| Formula | Space group | Functional | Result |
|---|---|---|---|
| orthorhombic Rb2CoSe2 | Ibam | r2SCAN+rVV10 | root-mean-square displacement of selenium atoms along a at 298 K 0.148 Å; √⟨u_b²⟩ of Se at 298 K 0.145 Å; r.m.s. amplitude of thermal vibration of Se along the c-axis at T = 298 K 0.127 Å |
| orthorhombic manganese silicon nitride | Pna2_1 | r2SCAN meta-GGA | root-mean-square displacement of manganese atoms along a at 298 K 0.075 Å; √⟨u_b²⟩ of Mn at 298 K 0.069 Å; r.m.s. amplitude of thermal vibration of Mn along the c-axis at T = 298 K 0.073 Å; root-mean-square displacement of silicon atoms along a at 298 K 0.055 Å; √⟨u_b²⟩ of Si at 298 K 0.055 Å; r.m.s. amplitude of thermal vibration of Si along the c-axis at T = 298 K 0.055 Å |
| PuPO4 | P21/c | r2SCAN meta-GGA | root-mean-square displacement of oxygen atoms along a at 298 K 0.086 Å; √⟨u_b²⟩ of O at 298 K 0.094 Å; r.m.s. amplitude of thermal vibration of O along the c-axis at T = 298 K 0.088 Å |
| orthorhombic TbNiIn2 | Cmcm | r2SCAN meta-GGA | root-mean-square displacement of indium atoms along a at 298 K 0.088 Å; √⟨u_b²⟩ of In at 298 K 0.089 Å; r.m.s. amplitude of thermal vibration of In along the c-axis at T = 298 K 0.079 Å |